Calculated properties

At the optB86b-vdW level, 6R-tantalum disulfide shows a DOS within ~0.4 eV of EF of 0.538 states/eV per atom.
At the DFT (PBEsol) level, orthorhombic Pd4Si [Fdd2, orthorhombic] shows a DOS within ~0.4 eV of EF of 0.497 states/eV per atom.
At the DFT (PBEsol) level, a Mn-on-Ti substitution (Mn_Ti) in hexagonal Ir3TiCa2 [P6_3/mmc, hexagonal] (1 out of 6) shows a DOS within ~0.4 eV of EF of 0.721 states/eV per atom, a spin polarisation near the Fermi level of -0.52 %, a total spin magnetic moment of the cell of 2.638 μB and a largest single-site spin moment (m_max) of 2.848 μB.
According to hybrid DFT (HSE06), a neutral Zn vacancy in Hf2ZnC [R-3m] (28-atom cell) has a DOS within ~0.4 eV of EF of 0.323 states/eV per atom.
According to r2SCAN-L, Li3MgO [R-3m] has a DOS within ~0.4 eV of EF of 0.412 states/eV per atom.
At the DFT (r2SCAN) level, a Pt-on-Pd substitution (Pt_Pd) (next to 4 Ag and 8 Pd) in tetragonal AgPd6Hf [P4/mmm, tetragonal] (1 out of 24) shows a DOS within ~0.4 eV of EF of 0.727 states/eV per atom.
At the DFT-LDA level, a Re-on-Pb substitution (Re_Pb) in orthorhombic lead dioxide (PbO2) [Pnma, orthorhombic] (1 out of 8) shows a DOS within ~0.4 eV of EF of 0.102 states/eV per atom.
According to DFT (r2SCAN), orthorhombic Ga3AuCa4 [Pmm2, orthorhombic] has a DOS within ~0.4 eV of EF of 0.624 states/eV per atom.
According to rSCAN, orthorhombic SnV2TiO [Cmcm, orthorhombic] has a DOS within ~0.4 eV of EF of 0.637 states/eV per atom.
According to DFT (PBEsol), a neutral B vacancy (V_B) (site 6 of 8) in monoclinic Co3Fe5B8 [Pm, monoclinic] (32 atoms per supercell) has a DOS within ~0.4 eV of EF of 0.741 states/eV per atom, a spin polarisation near the Fermi level of -53.97 %, a total spin magnetic moment of the cell of 13.28 μB and a largest single-site spin moment (m_max) of 1.653 μB.
According to M11-L, AlTa4C3 MAX phase has a DOS within ~0.4 eV of EF of 0.319 states/eV per atom.
According to r2SCAN+SOC, tetragonal Rh2WMg [P4/mmm, tetragonal] has a DOS within ~0.4 eV of EF of 0.570 states/eV per atom.
At the vdW-DF level, orthorhombic Mo8W3Nb [Cmmm, orthorhombic] shows a DOS within ~0.4 eV of EF of 0.594 states/eV per atom.
According to hybrid DFT (HSE06), Zr8ZnO9 [P1] (close pair) has a DOS within ~0.4 eV of EF of 0.187 states/eV per atom.
At the rev-vdW-DF2 level, a neutral Pt vacancy (V_Pt) in trigonal PtHfTe4 [P-3m1, trigonal] (24 atoms per supercell) shows a DOS within ~0.4 eV of EF of 0.374 states/eV per atom.
According to vdW-DF3-opt2, a neutral interstitial H atom (H_i) in trigonal Sc2Se [P-3m1, trigonal] (27 atoms per supercell) has a DOS within ~0.4 eV of EF of 1.082 states/eV per atom.